dangling bond of Ge3≡Ge• type near the Ge(001)/Al2O3 interface, top interface Al2O3/Ge(001), no. 1, 0.3 Å on the Ge side by r2SCAN (remark: one site in one model; shallow levels aren't counted; includes a wider rearrangement of the stack) -> stable charge across the gap of Ge 1 e
ordinary Ge–Ge bond in the vicinity of the Ge(001)/GeO2 interface, 1.1 Å into the Ge from interface 1, at a site bonded to 3 Ge + 1 O by r2SCAN (remark: one site in one model; shallow levels aren't counted) -> stable charge across the gap of Ge 0.00 e
Si dangling bond (backed by two O and one Ge) near the interface of SiO2 on Ge(001), in the amorphous SiO2, 1.1 Å away from interface 2 by r2SCAN (remark: one site in one model; shallow levels aren't counted) -> stable charge across the gap of Ge 1 e
Ge dangling bond (backed by two Ge and one O) with added OH near the interface of HfO2 on Ge(001), 0.3 Å above the lower Ge(001)/HfO2 interface, in the Ge, interface 2 by HISS (remark: one site in one model; shallow levels aren't counted; a lower structure may be missing; the passivant also bonds to other atoms; includes a wider rearrangement of the stack) -> stable charge across the gap of Ge 0.00 e